DFT results

With DFT (LDA), we obtain for the (010) surface of In5P4Sb (space group No. 44) (film thickness 10.6 Å) a VBM depth below vacuum of 4.74 eV.
When AgCl (Fm-3m) is measured, the ionisation energy is 6 eV (photoemission threshold). Calculations on the (100) surface of AgCl (space group No. 136) (film thickness 10.6 Å) with DFT-HSE06 yield a VBM depth below vacuum of 6.98 eV.
Calculations on the (010) surface of In5As2Sb3 (space group Cm) (4.5 Å film) with EV93 yield a VBM depth below vacuum of 4.60 eV.
With DFT-r2SCAN, we obtain for the (010) surface of AgYSrSTe2 (space group No. 63) (film thickness 21.4 Å) a VBM depth below vacuum of 3.65 eV.
With r2SCAN+rVV10, we obtain for the (100) surface of Hg2Mg3Se5 (space group No. 119) (film thickness 8.5 Å) a VBM depth below vacuum of 5.78 eV.
Calculations on the (100) surface of NaAgIn2Te4 (space group I-42m) (16.0 Å film) with DFT-HSE06 yield a VBM depth below vacuum of 5.33 eV.
With vdW-DF-cx, we obtain for a sheet of In2Ga4Te3S3 (space group Cm) (2 layers) (remark: doubtful) a VBM depth below vacuum of 5.47 eV.
Calculations on the (100) surface of tetragonal HfO2 (film thickness 8.9 Å) with PBE0@PBE (remark: doubtful: the cell's symmetry or starting geometry may have kept it from a lower structure) yield a VBM depth below vacuum of 6.64 eV.
Calculations on the (001) surface of CsC2N5 (space group No. 15) (film thickness 12.0 Å) with DFT-HSE06 yield a VBM depth below vacuum of 7.43 eV.
With r2SCAN+D3(BJ), we obtain for the (11-20) surface of LiNbO3-type TiMgO3 (space group No. 161) (film thickness 7.6 Å) a VBM depth below vacuum of 7.28 eV.
With DFT-HSE06, we obtain for the (0001) surface of KCaBr3 (space group R-3) (14.3 Å film) a VBM depth below vacuum of 8.30 eV.
Calculations on the (010) surface of Ba3Zn2P4 (space group C2/m) (8.6 Å film) with HSE03 yield a VBM depth below vacuum of 2.85 eV.
Calculations on the (111) surface of Tl2PtCl6 (space group Fm-3m) (5.6 Å film) with HSE12s yield a VBM depth below vacuum of 7.74 eV.
Calculations on the (100) surface of CdHgSSe (space group Pmn21) (4.2 Å film) with DFT-HSE06 yield a VBM depth below vacuum of 6.32 eV.
With HSEsol, we obtain for the (001) surface of MgRb2Cl2Br2 (space group No. 139) (film thickness 8.4 Å) a VBM depth below vacuum of 6.88 eV.
Calculations on the (10-10) surface of PtCuF6 (space group No. 148) (film thickness 7.2 Å) with HSE12s (remark: doubtful: this k-mesh is coarse for a metal) yield a VBM depth below vacuum of 10.14 eV.